Simulation summary

| Compound | Symmetry | Case | Theory | Result | experiment |
|---|---|---|---|---|---|
| CrLiO₆Si₂ pyroxene | C2/c | (001)-layered antiferromagnetic order | r2SCAN | net magnetization 0.00 μ_B/atom | - |
| hawleyite (cadmium monosulfide) | - | - | PET-OMat-S (machine-learned potential) | arithmetic mean of the Voigt and Reuss shear moduli 18.35 GPa; Young's modulus (Voigt–Reuss–Hill average) 49.40 GPa; stiffness matrix element C11 67.61 GPa; stiffness matrix element C12 46.46 GPa; stiffness matrix element C44 26.53 GPa | CdS (hexagonal, P63mc): shear modulus 15 GPa (293 K, polycrystal average from single-crystal data), Young's modulus 42 GPa (polycrystal, 293 K) |